First-principles data

| Compound | System | Method | Remark | Stable charge across the gap of β-Ga2O3 [e] |
|---|---|---|---|---|
| Ga vacancy with added 3 H near the interface of amorphous Al2O3 on β-Ga2O3(-201) | 2.3 Å into the β-Ga2O3 from interface 1 | HISS | one site in one model; shallow levels aren't counted | 0.00 |